Computed values

Ga₄Ni₂Er₃ (space group P-6, no. 174)
functional: anisotropic Eliashberg theory in r2SCAN
r2SCAN superconducting critical temperature from the anisotropic Eliashberg equations with any spin–orbit coupling (SOC) correction applied: 0.4 K

CuTi₄O₂ (space group Cmcm, no. 63)
functional: anisotropic Eliashberg theory in r2SCAN
r2SCAN superconducting critical temperature from the anisotropic Eliashberg equations with any spin–orbit coupling (SOC) correction applied: 4.0 K

Nb2CuSi2 (space group P4/mbm), spin-orbit: if heavy
functional: anisotropic Eliashberg theory in r2SCAN
r2SCAN superconducting critical temperature from the anisotropic Eliashberg equations with any spin–orbit coupling (SOC) correction applied: 12.1 K

Ni₄Sc₃Si₄ (space group Immm, no. 71)
functional: anisotropic Eliashberg theory in r2SCAN
r2SCAN superconducting critical temperature from the anisotropic Eliashberg equations with any spin–orbit coupling (SOC) correction applied: 0.0 K

PdGe₂ (space group Pnnm, no. 58)
functional: anisotropic Eliashberg theory in r2SCAN
r2SCAN superconducting critical temperature from the anisotropic Eliashberg equations with any spin–orbit coupling (SOC) correction applied: 0.8 K

Ag₂Sr₃Li₅ (space group P4/mbm, no. 127)
functional: anisotropic Eliashberg theory in r2SCAN
r2SCAN superconducting critical temperature from the anisotropic Eliashberg equations with any spin–orbit coupling (SOC) correction applied: 0.0 K

Dy₂BC (space group C2/m, no. 12)
functional: anisotropic Eliashberg theory in r2SCAN
r2SCAN superconducting critical temperature from the anisotropic Eliashberg equations with any spin–orbit coupling (SOC) correction applied: 0.9 K

Zr₅Sc₃N₈ (space group R-3m, no. 166)
functional: anisotropic Eliashberg theory in r2SCAN
r2SCAN superconducting critical temperature from the anisotropic Eliashberg equations with any spin–orbit coupling (SOC) correction applied: 6.7 K